HSE06 gives the (100) surface of LaRu2SiAs (I4mm) (8.4 Å film) (remark: doubtful: it includes the strain energy of another functional's geometry) a γ_surf of 1.90 J m⁻².

PBEsol predicts that rhombohedral Pt3 Rh1(11-20) surface (R-3m) (5.5 Å thick) has a γ_surf of 2.44 J m⁻².